Computed values

Hf3SnS8 [P2/m, #10], lanthanum substitutional on hafnium (La_Hf) (site 1 of 2), 1 in every 6 substituted
functional: MS-B86bl
remark: doubtful
net spin moment of the cell: 0.333 μB
largest spin moment on one atom: 0.053 μB

LiVSi2O6(001) slab [C2/c, #15], 9.9-Å-thick slab
functional: HSE06
mean distance to the nearest neighbour: 1.664 Å
distance between the film's outermost nuclei: 9.145 Å
shortest distance between two atoms: 1.561 Å

Zr4ZnInC2(11-20) slab [P-6m2, #187], 8.3-Å-thick slab
functional: BEEF-vdW
density of states within about 0.2 eV of the Fermi level: 0.749 states/eV per atom

Sc6Ir5Pt(010) slab [Cmmm, #65], 13.3-Å-thick slab
functional: PBEsol
work function: 4.05 eV